First-principles data

| Crystal | Case | Functional | Remark | lg(k/s⁻¹) per bond from Eyring theory at 80 °C and c(etchant) = 1 mol/L |
|---|---|---|---|---|
| aqueous Si-O scission with HF2⁻ as the etching species (Si(OH)3-OSi(OH)3 cluster for SiO2) | 1 M etchant, 4 more waters treated explicitly, associative channel | ωB97M-V/C-PCM//B3LYP-D4 | this method missed its lab check; the change with temperature is unreliable | 6.2 |